Calculated properties

1. Hf9SbTe17 (P3m1): r²SCAN density 7.48 g/cm³, energy above competing phases 29 meV/atom, cohesive energy 4.58 eV/atom, states at Fermi level 0.17 per eV per atom
2. Na2LiGe3Se2S4 (P-1): HSE volume 25.0 Å³/atom
3. ordered Mg0.5Cd0.5SiAs2 (1 0 1) (I-4): r2SCAN+rVV10 (remark: may be polar) surface energy 1.02 J/m2
4. InAl2P3 (Cmc21), Si_P: the study of a defect (r2SCAN+rVV10, along one configuration coordinate) room-temperature width of the acceptor's emission band 0.31 eV, defect's Huang-Rhys factor 6.5
5. PdCO3 (Pnma): r2SCAN+rVV10 bulk modulus 49 GPa
6. BiHf7O16 (0 1 0) (P1): r²SCAN (remark: may be polar) surface energy 1.20 J/m2
7. FePtAl2 (P4/mmm), (111) surface, slab: large: learned potential, on a structure that it relaxed and DFT didn't adsorption energy of O by a learned potential, on a structure that it relaxed and DFT didn't -1.36 eV
8. ordered Hg0.25Zn0.75Ga0.5Al0.5AsS (P1): r²SCAN calculated least direct gap 1.78 eV
9. Cu2CdO4 (I41/a): r2SCAN+U+rVV10 volume 10.5 Å³/atom
10. TlRaBiTeO6 (F-43m): G0W0@r2SCAN (with r2SCAN's spin-orbit coupling added) calculated least direct gap by G0W0 with spin-orbit coupling 3.01 eV, calculated excess of the least direct gap over the band gap by G0W0 with spin-orbit coupling 0.37 eV
11. cadmium hafnate (Pnma): DD-RSH-CAM with spin-orbit coupling calculated excess of the least direct gap over the band gap by DD-RSH-CAM 0.00 eV
12. RbCuTe (Cmcm): HSE calculated band gap 2.60 eV
13. KLiTh2O5 (I4/mcm): r²SCAN net moment 0.00 μB/atom
14. Na2Si7As6 (C2/m): HSE calculated band gap 1.31 eV
15. Cs3GdSc2O6 (P63/mcm): r2SCANh calculated least direct gap 3.83 eV, calculated band gap with spin-orbit coupling 3.66 eV, density 6.05 g/cm³, energy above competing phases 85 meV/atom
16. dibarium nitride (P-3m1): r2SCAN+rVV10 barrier to sliding 0.14 meV/Å², barrier to sliding, at the harder gap if there are two 0.16 meV/Å²
17. Mg2SnSiAs4 (I-4): HSE calculated least direct gap 1.89 eV
18. Si2AsH4 (0001) (R-3): r²SCAN surface energy 0.02 J/m2
19. NaTi9Ta4NS25 (P1): r²SCAN shear modulus 18 GPa, Young's modulus 43 GPa
20. lithium orthotantalate (P2/c): r²SCAN bulk modulus 101 GPa
21. Mg13NbV6F40 (Pmmm): r2SCAN+U (remark: the magnetic order is undecided) largest atomic moment 2.28 μB, magnetisation 0.05 T, lead of parallel spins over the best other order -25 meV per magnetic atom
22. lithium hexafluoroniobate (R-3): r2SCAN+rVV10 net moment 0.00 μB/atom
23. NdWN3 (Pca21): r²SCAN bulk modulus 193 GPa
24. chalcopyrite silver gallium sulfide (I-42d): HSE06+D3 calculated band gap 2.36 eV; vs lab value: band gap 2.73 eV (chalcopyrite, 300 K)